First-principles data

Task: estimate the MACE-MPA-0 (machine-learned potential) result for RuNi2Ga (space group Fm-3m).
Answer: formation energy -0.01 eV per atom

Q: What does LAK give for a 2D sheet of CoCl2?
A: The largest spin moment on one atom is 2.671 μB.

Q: What does Tersoff (force field) give for R8 Ge (-2.25% (11-20) biaxial strain, out-of-plane dimension fixed) (remark: doubtful: the reference from which the result counts may be unsound)?
A: The energy relative to the unstrained cell is 63.30 meV/atom.

Task: estimate the TPSS result for V2O3 (space group Pnma).
Answer: magnetic moment 0.66 μB per atom

Task: estimate the optB88-vdW result for TaAs (space group I4_1md).
Answer: shear modulus (Hill average) 88.73 GPa, Young's modulus (Hill average) 226.8 GPa, elastic constant C11 276.1 GPa, elastic constant C12 145.3 GPa, elastic constant C13 117.2 GPa and elastic constant C33 231.7 GPa

Task: estimate the PBE result for Ru4Ir (space group P-3m1) (ε_[0001] = -0.5%, uniaxial).
Answer: density of states within about 0.2 eV of the Fermi level 0.833 states/eV per atom, energy relative to the unstrained cell 0.659 meV/atom and uniaxial stress, positive in tension -2.929 GPa

Task: estimate the PBE+D3(BJ) result for MgI2 (space group R-3m) (ε_biax = -1.6% in the (0001) plane) (remark: without LO-TO splitting).
Answer: highest zone-center phonon 277 cm⁻¹

Q: What does PET-OMAD-S (machine-learned potential) give for ZrSi2O6 (space group C222) (ε_[100] = -2%, uniaxial)?
A: The energy relative to the unstrained cell is 2.035 meV/atom and the uniaxial stress, positive in tension is -1.830 GPa.

Task: estimate the PBEsol result for AgCu3As4S4 (space group Pm) (ε_biax = -3% in the (001) plane).
Answer: longest distance from Cu to its first shell of neighbours 2.375 Å and strain normal to the (001) plane 2.646 %

Q: What does r²SCAN give for ordered Cd0.75Zn0.25Se (space group Pm) (ε_[100] = +1.6%, uniaxial)?
A: The hole mass (harmonic mean over directions) is 0.289 m_e, the energy relative to the unstrained cell is 1.398 meV/atom and the uniaxial stress, positive in tension is 1.113 GPa.

Task: estimate the PBE result for W3Fe20C6 (space group Fm-3m).
Answer: largest spin moment on one atom 1.960 μB

Task: estimate the PBE result for La2RuAlO6 (space group I4/m) (ε_biax = +1% in the (001) plane).
Answer: density of states within about 0.2 eV of the Fermi level 0.416 states/eV per atom, spin polarisation near the Fermi level -89.80 % and largest spin moment on one atom 0.685 μB

Q: What does PBE give for Ga2AlInN2As2 (space group P3m1)?
A: The density of states within about 0.2 eV of the Fermi level is 0.188 states/eV per atom.

Q: What does PBE give for CeNi4Cd (space group F-43m) (-0.75% uniaxial strain along [001])?
A: The energy relative to the unstrained cell is 0.293 meV/atom and the uniaxial stress, positive in tension is -0.781 GPa.

Q: What does SCAN give for ordered BaZr0.5Ti0.5O3 (space group Fm-3m)?
A: The electron effective mass is 0.66 electron masses.

Task: estimate the PBE+U result for GdMoC3 (space group Pmmn).
Answer: largest spin moment on one atom 6.880 μB